First-principles data

- CaAl2Cu4 in I4/mmm: PBEsol heat of formation -0.2 eV atom⁻¹